| Crystal | System | Method | Remark | Result |
|---|---|---|---|---|
| wurtzite AlN with Mg on 16.7% of the cation sites and Ta on 8.33% of the cation sites | stress-free, one quasi-random Al36Mg8Ta4N48 cell, single domain | r2SCAN+rVV10 | - | clamped-ion piezoelectric constant e33 -0.45 C/m²; internal-strain part of the piezoelectric constant e33 2.27 C/m²; clamped-ion elastic constant C33 426 GPa |
| Pca2₁ ZrO$_{2}$ with 6.25% Sc on cation sites, compensated by vacancies on 1.56% of O sites | (111) layer strained biaxially by +3%, random alloy modelled by a single Zr$_{30}$Sc$_{2}$O$_{63}$ SQS, no domain walls, long axis as 1 and polarization direction as 3, fluorite taken as the nonpolar reference | r2SCAN+rVV10 | the polar phase is strongly distorted | clamped-ion piezoelectric constant e33 0.54 C/m²; internal-strain part of the piezoelectric constant e33 -2.57 C/m²; clamped-ion elastic constant C33 411 GPa |
| polar orthorhombic (Pca21) ZrO2 with Ba on 3.12% of the cation sites and compensating vacancies on 1.56% of the O sites | (001) film at +1% biaxial strain, one quasi-random Zr31BaO63 cell, single domain, axis 1 the long one and 3 along the polarization as counted from fluorite | r2SCAN+rVV10 | - | clamped-ion piezoelectric constant e33 0.59 C/m²; internal-strain part of the piezoelectric constant e33 -2.49 C/m²; clamped-ion elastic constant C33 400 GPa |
| Pca2₁ Hf$_{0.5}$Zr$_{0.5}$O$_{2}$ with 3.12% Pb on cation sites, compensated by vacancies on 1.56% of O sites | stress-free, one Zr$_{16}$Hf$_{15}$PbO$_{63}$ SQS, monodomain, 1 = long axis, 3 = polarization direction with fluorite as the nonpolar reference | r2SCAN+rVV10 | - | clamped-ion piezoelectric constant e33 0.64 C/m²; internal-strain part of the piezoelectric constant e33 -2.08 C/m²; clamped-ion elastic constant C33 424 GPa |
| wurtzite polymorph of ZnO | coherently strained (0001) film, +3% biaxial, one polarization domain | r2SCAN+rVV10 | - | clamped-ion piezoelectric constant e33 -0.57 C/m²; internal-strain part of the piezoelectric constant e33 2.41 C/m²; clamped-ion elastic constant C33 268 GPa |
| Pca2₁ HfO$_{2}$ with 3.12% Ba on cation sites, compensated by vacancies on 1.56% of O sites | (001) layer strained biaxially by +3%, random alloy modelled by a single Hf$_{31}$BaO$_{63}$ SQS, no domain walls, long axis as 1 and polarization direction as 3, fluorite taken as the nonpolar reference | r2SCAN+rVV10 | - | clamped-ion piezoelectric constant e33 0.50 C/m²; internal-strain part of the piezoelectric constant e33 -3.62 C/m²; clamped-ion elastic constant C33 411 GPa |
| Pca2₁ Hf$_{0.5}$Zr$_{0.5}$O$_{2}$ with 6.25% Er on cation sites, compensated by vacancies on 1.56% of O sites | stress-free, one Hf$_{15}$Zr$_{15}$Er$_{2}$O$_{63}$ SQS, monodomain, 1 = long axis, 3 = polarization direction with fluorite as the nonpolar reference | r2SCAN+rVV10 | - | clamped-ion piezoelectric constant e33 0.60 C/m²; internal-strain part of the piezoelectric constant e33 -2.01 C/m²; clamped-ion elastic constant C33 430 GPa |
| wurtzite AlN containing 33.3 at.% dysprosium relative to total cations | no applied stress, one SQS realization with cell contents Al$_{32}$Dy$_{16}$N$_{48}$, uniformly poled (one domain) | r2SCAN+rVV10 | - | clamped-ion piezoelectric constant e33 -0.55 C/m²; internal-strain part of the piezoelectric constant e33 2.51 C/m²; clamped-ion elastic constant C33 361 GPa |
| Pca2₁ Hf$_{0.5}$Zr$_{0.5}$O$_{2}$ with 18.8% Ga on cation sites, compensated by vacancies on 4.69% of O sites | stress-free, one Hf$_{13}$Zr$_{13}$Ga$_{6}$O$_{61}$ SQS, monodomain, 1 = long axis, 3 = polarization direction with fluorite as the nonpolar reference | r2SCAN+rVV10 | - | clamped-ion piezoelectric constant e33 0.47 C/m²; internal-strain part of the piezoelectric constant e33 -1.89 C/m²; clamped-ion elastic constant C33 414 GPa |
| wurtzite GaN containing 33.3 at.% indium relative to total cations | (0001) thin film under +1% biaxial strain, one quasirandom Ga$_{32}$In$_{16}$N$_{48}$ supercell, monodomain state | r2SCAN+rVV10 | - | clamped-ion piezoelectric constant e33 -0.81 C/m²; internal-strain part of the piezoelectric constant e33 1.93 C/m²; clamped-ion elastic constant C33 389 GPa |
| Pca2₁ Hf$_{0.5}$Zr$_{0.5}$O$_{2}$ with 12.5% Gd on cation sites, compensated by vacancies on 3.12% of O sites | (111) layer strained biaxially by 0%, random alloy modelled by a single Hf$_{14}$Zr$_{14}$Gd$_{4}$O$_{62}$ SQS, no domain walls, long axis as 1 and polarization direction as 3, fluorite taken as the nonpolar reference | r2SCAN+rVV10 | - | clamped-ion piezoelectric constant e33 0.50 C/m²; internal-strain part of the piezoelectric constant e33 -1.25 C/m²; clamped-ion elastic constant C33 417 GPa |
| wurtzite GaN containing 8.33 at.% boron relative to total cations | (0001) thin film under -3% biaxial strain, one quasirandom Ga$_{44}$B$_{4}$N$_{48}$ supercell, monodomain state | r2SCAN+rVV10 | functionals disagree widely | clamped-ion piezoelectric constant e33 -0.98 C/m²; internal-strain part of the piezoelectric constant e33 1.04 C/m² |
| polar orthorhombic (Pca21) HfO2 with La on 6.25% of the cation sites and compensating vacancies on 1.56% of the O sites | (001) film at +3% biaxial strain, one quasi-random Hf30La2O63 cell, single domain, axis 1 the long one and 3 along the polarization as counted from fluorite | r2SCAN+rVV10 | - | clamped-ion piezoelectric constant e33 0.49 C/m²; internal-strain part of the piezoelectric constant e33 -3.43 C/m²; clamped-ion elastic constant C33 407 GPa |
| wurtzite Al$_{0.75}$Sc$_{0.25}$N with substitutional Zn on 12.5% of cations, charge-compensated by N vacancies on 4.17% of the N sublattice | no applied stress, one SQS realization with cell contents Al$_{30}$Sc$_{12}$Zn$_{6}$N$_{46}$, uniformly poled (one domain) | r2SCAN+rVV10 | - | clamped-ion piezoelectric constant e33 -0.46 C/m²; internal-strain part of the piezoelectric constant e33 2.79 C/m²; clamped-ion elastic constant C33 355 GPa |
| wurtzite Al0.75Sc0.25N with Zn on 6.25% of the cation sites and compensating vacancies on 2.08% of the N sites | stress-free, one quasi-random Al33Sc12Zn3N47 cell, single domain | r2SCAN+rVV10 | - | clamped-ion piezoelectric constant e33 -0.51 C/m²; internal-strain part of the piezoelectric constant e33 2.54 C/m²; clamped-ion elastic constant C33 379 GPa |
| polar orthorhombic (Pca21) ZrO2 with uncompensated vacancies on 3.12% of the O sites | stress-free, Zr32O62 cell, single domain, axis 1 the long one and 3 along the polarization as counted from fluorite | r2SCAN+rVV10 | - | clamped-ion piezoelectric constant e33 0.67 C/m²; internal-strain part of the piezoelectric constant e33 -2.69 C/m²; clamped-ion elastic constant C33 403 GPa |
| wurtzite Al$_{0.83}$Sc$_{0.17}$N containing 4.17 at.% lutetium relative to total cations | no applied stress, one SQS realization with cell contents Al$_{38}$Sc$_{8}$Lu$_{2}$N$_{48}$, uniformly poled (one domain) | r2SCAN+rVV10 | - | clamped-ion piezoelectric constant e33 -0.50 C/m²; internal-strain part of the piezoelectric constant e33 2.47 C/m²; clamped-ion elastic constant C33 402 GPa |
| Pca2₁ HfO$_{2}$ with 3.12% Co on cation sites, compensated by vacancies on 1.56% of O sites | stress-free, one Hf$_{31}$CoO$_{63}$ SQS, monodomain, 1 = long axis, 3 = polarization direction with fluorite as the nonpolar reference | r2SCAN+rVV10 | - | clamped-ion piezoelectric constant e33 0.59 C/m²; internal-strain part of the piezoelectric constant e33 -1.87 C/m²; clamped-ion elastic constant C33 447 GPa |
| wurtzite GaN containing 25 at.% boron relative to total cations | no applied stress, one SQS realization with cell contents Ga$_{36}$B$_{12}$N$_{48}$, uniformly poled (one domain) | r2SCAN+rVV10 | - | clamped-ion piezoelectric constant e33 -0.88 C/m²; internal-strain part of the piezoelectric constant e33 0.87 C/m²; clamped-ion elastic constant C33 523 GPa |
| polar orthorhombic (Pca21) ZrO2 with Ca on 3.12% of the cation sites and compensating vacancies on 1.56% of the O sites | (001) film at +1% biaxial strain, one quasi-random Zr31CaO63 cell, single domain, axis 1 the long one and 3 along the polarization as counted from fluorite | r2SCAN+rVV10 | - | clamped-ion piezoelectric constant e33 0.59 C/m²; internal-strain part of the piezoelectric constant e33 -2.38 C/m²; clamped-ion elastic constant C33 406 GPa |
| wurtzite AlN containing 41.7 at.% scandium relative to total cations | (0001) thin film under -1% biaxial strain, one quasirandom Al$_{28}$Sc$_{20}$N$_{48}$ supercell, monodomain state | r2SCAN+rVV10 | functionals disagree widely | clamped-ion piezoelectric constant e33 -0.58 C/m²; internal-strain part of the piezoelectric constant e33 3.00 C/m² |
| wurtzite-type AlN with boron substituted on 16.7% and lutetium on 16.7% of the cation sites | no applied stress, one SQS realization with cell contents Al$_{32}$B$_{8}$Lu$_{8}$N$_{48}$, uniformly poled (one domain) | r2SCAN+rVV10 | - | clamped-ion piezoelectric constant e33 -0.49 C/m²; internal-strain part of the piezoelectric constant e33 2.11 C/m²; clamped-ion elastic constant C33 438 GPa |
| polar orthorhombic (Pca21) ZrO2 with Sr on 6.25% of the cation sites and compensating vacancies on 3.12% of the O sites | (111) film at -2% biaxial strain, one quasi-random Zr30Sr2O62 cell, single domain, axis 1 the long one and 3 along the polarization as counted from fluorite | r2SCAN+rVV10 | functionals disagree widely | clamped-ion piezoelectric constant e33 0.54 C/m²; internal-strain part of the piezoelectric constant e33 -2.41 C/m² |
| wurtzite-type AlN with strontium substituted on 25% and hafnium on 25% of the cation sites | no applied stress, one SQS realization with cell contents Al$_{24}$Sr$_{12}$Hf$_{12}$N$_{48}$, uniformly poled (one domain) | r2SCAN+rVV10 | - | clamped-ion piezoelectric constant e33 -0.49 C/m²; internal-strain part of the piezoelectric constant e33 2.21 C/m²; clamped-ion elastic constant C33 321 GPa |